Experimentally, FeAs (Pnma) has an ordered moment of 0.5 μB (MnP type, for Fe, double helix magnetic order).
Task: estimate the r2SCAN+rVV10 result for westerveldite (iron arsenide).
Answer: largest atomic moment 1.94 μB, magnetisation 0.00 T, size of the spin polarisation at Fermi level 0.00 % and lead of parallel spins over the best other order -153 meV per magnetic atom